Simulation summary

Ag5PSe4Cl2 (Amm2) | r2SCAN with spin–orbit coupling | SOC-induced valence-band spin splitting 0.00 meV | energy separation of the spin-split conduction bands 0.00 meV | conduction band spin splitting parameter αc 0.14 eV Å
Na4CoPoO6 (P2/c) | r2SCAN+U | E_form -1.5 eV/atom
Ca2MnWN4 (Pmn2_1) | r2SCAN | net magnetic moment μ 0.0 μB per atom
Co2Pt (Immm) | r2SCAN | density of states at the Fermi level 0.98 per eV per atom
Sr3Ca4Sn3N2 (Cmmm) | r2SCAN | strontium 4d density of states at the Fermi energy per eV per strontium atom 0.067 | calcium 3d density of states at the Fermi energy per eV per calcium atom 0.056 | tin 5s density of states at the Fermi energy per eV per tin atom 0.032 | tin 5p density of states at the Fermi energy per eV per tin atom 0.23 | nitrogen 2p density of states at the Fermi energy per eV per nitrogen atom 0.028
Ti2SiAs3 (P-4m2) | r2SCAN | atomic volume 16 Å3/atom
HfSnSe4 (C2/m), 119Sn Mössbauer spectrum | r2SCAN+rVV10 | δ(Sn) relative to CaSnO3 or SnO2 1.42 mm/s | tin quadrupole splitting Δ -0.50 mm/s | zz component of the Sn electric-field-gradient tensor in its principal axis system 6.03 ×10²¹ V/m² | asymmetry parameter of the electric field gradient at Sn 0.19
Lu4Zn5Ge6 (Cmc21) | r2SCAN | solar absorptance of an opaque sample 48 % | light transmittance τv of a 10 nm layer 16 % | hyperbolic bandwidth 0.00 eV | mean ε2 over 800–2500 nm (interband only, no Drude term) 22